First-principles data

PBEsol+DMFT run on HfTiWSi6 [P2] finished: maximum long-time d-shell magnetic moment in the paramagnetic phase = 0.000 μ_B, maximum instantaneous local moment of a d shell = 1.629 μ_B, quasiparticle mass enhancement 1/Z = 1.039
DFT-PBEsol run on Ti4Al3 [P6/mmm], +1.5% shear deformation between [1-100] and [0001] (remark: without LO-TO splitting) finished: ω_max(Γ) = 500 1/cm
DFT-PBEsol run on Ti2Cu3Ag [P-6m2] finished: bulk modulus = 147 GPa
SG4 run on LiSr2BiO [P4/mmm] finished: bulk modulus = 48 GPa
DFT-r2SCAN run on Ca2LuWO6 [C2/m], using the Sr2LuWO6 cell parameters (remark: without LO-TO splitting) finished: ω_max(Γ) = 743 1/cm
M06-SX run on zincblende gallium(III) antimonide, +1% isotropic strain within the (001) plane finished: computed minimum direct band gap = 0.876 eV, elastic strain energy = 1.322 meV/atom, mean biaxial stress (tension positive) = 0.871 GPa [experiment: unstrained GaSb (zincblende, F-43m): band gap = 0.67 eV (300 K)]
HISS+SOC run on AgCu2VSe4 [P-42m] (remark: doubtful) finished: me* = 4.32 m0
DFT-HSE06 run on Tl2SiCl6 [Fm-3m] finished: atomic volume = 26.9 A^3/atom